compound & case & functional & remark & min. Pt-Pt bond distance [Å] & largest bonded Pt–Pt distance [Å] & substrate–adsorbate bond distance d(Pt–C) [Å] \\
\hline
pristine Pt(111) & surface Pt atom (bonded to 9 Pt, and to C of the adsorbate; 0.2 Å above the adsorbate-free surface's top heavy atom; one of 2 alike) beside reacted InMe3 (split into CH3In (on Pt) and 2 × CH3 (on Pt)), coverage = 0.94/nm2 & r2SCAN+rVV10 & other products may be lower & 2.76 & 2.93 & 2.06 \\